First-principles data

HSE06 predicts that Zn2Cd2SSe2Te (Cm) has a mean distance from Zn to its 4 nearest neighbours of 2.481 Å and a mean distance from Cd to its 4 nearest neighbours of 2.692 Å.

r2SCAN predicts that Cs2BaZn2Se4 (C2/m) has a mean distance from Zn to its 4 nearest neighbours of 2.537 Å.

r2SCAN predicts that Mg3ZnSe2Te2 (C2) has a mean distance from Zn to its 4 nearest neighbours of 2.571 Å and a mean distance from Mg to its 4 nearest neighbours of 2.685 Å.

r2SCAN gives Zn2CdGe3As6 (C2) a mean distance from Zn to its 4 nearest neighbours of 2.435 Å and a mean distance from Cd to its 4 nearest neighbours of 2.583 Å.

r2SCAN predicts that Zn3CdSTe3 (Cm) has a mean distance from Zn to its 4 nearest neighbours of 2.581 Å and a mean distance from Cd to its 4 nearest neighbours of 2.748 Å.

r2SCAN+D3(BJ) predicts that ZnCdAl2Cl8 (P1) has a mean distance from Zn to its 4 nearest neighbours of 2.468 Å.

r2SCAN gives CdMg2Zn2S2Te3 (Cm) a mean distance from Zn to its 4 nearest neighbours of 2.527 Å and a mean distance from Mg to its 4 nearest neighbours of 2.685 Å.

PBEsol gives Ca4Sn6AlZn (P1) a mean distance from Zn to its 4 nearest neighbours of 2.763 Å.

r2SCAN predicts that MgZnGeO4 (Cmc21) has a mean distance from Zn to its 4 nearest neighbours of 2.073 Å.

r2SCAN predicts that NaZnCdAlSe3S (P1) has a mean distance from Zn to its 4 nearest neighbours of 2.445 Å.

r2SCAN predicts that Mg2Zn2STe3 (Pmm2) has a mean distance from Zn to its 4 nearest neighbours of 2.599 Å.

r2SCAN predicts that Mg5ZnSSe2Te3 (Pm) has a mean distance from Zn to its 4 nearest neighbours of 2.531 Å and a mean distance from Mg to its 4 nearest neighbours of 2.673 Å.

HSE06 gives CdMg3ZnSTe4 (Cm) a mean distance from Zn to its 4 nearest neighbours of 2.670 Å and a mean distance from Mg to its 4 nearest neighbours of 2.731 Å.

r2SCAN predicts that Cs2Au2ZnHgTe4 (C222) has a mean distance from Zn to its 4 nearest neighbours of 2.707 Å.

HSE06 predicts that Zn3CdAs4P4 (P1) has a mean distance from Zn to its 4 nearest neighbours of 2.525 Å.

PBEsol gives Be2ZnCd3Te6 (P1) a mean distance from Zn to its 4 nearest neighbours of 2.643 Å.